First-principles data

[DFT-r2SCAN] Zr₆IrSb₂ (P6̄2m): bulk modulus = 126 GPa
[DFT-r2SCAN] MnCrN₂ (P6₃/mmc): bulk modulus = 205 GPa
[DFT-r2SCAN] BaRu2O6 (P-31m): bulk modulus = 100 GPa
[DFT-r2SCAN] ZrRu₆Al₅ (Immm): bulk modulus = 214 GPa
[DFT-r2SCAN] YNbIr₂Sb₂ (Pmn2₁): bulk modulus = 142 GPa
[DFT-r2SCAN] ScHf2Zr3 (P-62m): bulk modulus = 92 GPa
[DFT-r2SCAN] KCd₄V₃O₁₂ (Cc): bulk modulus = 93 GPa
[DFT-r2SCAN] SrCuS₂ (Cmcm): bulk modulus = 52 GPa